[r2SCAN+rVV10 with HSE06 band edges] Ba2 P2 S6 [No. 14], missing phosphorus atom (v_{P}), in the growth limit that most favours this defect: midgap formation energy = 1.80 eV
[r2SCAN with HSE06 band edges] delafossite AgRhO₂ [No. 166], hydrogen interstitial (Hᵢ), in the growth limit that most favours this defect (remark: further charges may be stable): midgap formation energy = 2.19 eV
[r2SCAN with HSE06 band edges] CaSnF6 [Fm-3m], Sn on Ca's site, in the growth that favours it most (remark: further charges may be stable): midgap formation energy = -0.16 eV
[r2SCAN+rVV10 with HSE06 band edges] C₆H₆NNaO₃S [No. 14], fluorine replacing oxygen (F_{O}), 4e site (0.09, 0.24, 0.46), in equilibrium with the decomposition products of the host: midgap formation energy = 1.68 eV